According to LDA, orthorhombic Mg5Y6Bi [Immm] has an electronic density of states near the Fermi level (within about 0.4 eV) of 0.880 states/eV per atom.